DFT results

Q: What does DFT-PBEsol give for Ta on Ge's site in diamond-cubic Ge [Fd-3m] (charge +1, Ta relaxed off the site, like an interstitial beside a vacancy) (remark: from a small supercell, whose images affect the defect strongly; the host's gap nearly or wholly closes in this functional; the force constants are rough; sensitive to a small gap between the defect's levels)?
A: The smallest eigenvalue of the on-site force-constant matrix of Ta is 11.2 eV/Å², the on-site force constant of Ta along the intermediate principal axis is 13.5 eV/Å² and the on-site force constant of Ta along the stiffest direction is 15.1 eV/Å².